{"compound": "In5Ga2P3As4", "space_group": "R3m", "method": "AK13", "hole mass (harmonic mean over directions) [m_e]": 0.214}
{"compound": "ordered Cd₀.₅Mg₀.₅S₀.₅Se₀.₅", "space_group": "P-4m2", "method": "r2SCAN+D4", "hole mass (harmonic mean over directions) [m_e]": 0.497}